Calculated properties

rVV10 predicts that ErSBr (Pmmn) (remark: doubtful) has a formation enthalpy of -2.18 eV atom⁻¹.

HSE06 hybrid DFT predicts that Sn4CdSeTe4 (R3m) has a formation enthalpy of -0.32 eV atom⁻¹.

TPSS gives trigonal MoZrGeS6 (P3m1) (remark: doubtful: it includes the strain energy of another functional's geometry) a formation enthalpy of -0.73 eV atom⁻¹.

PBEsol+D3(BJ) predicts that Au2ZnSiTe4 (I-4) has a formation enthalpy of -0.01 eV atom⁻¹.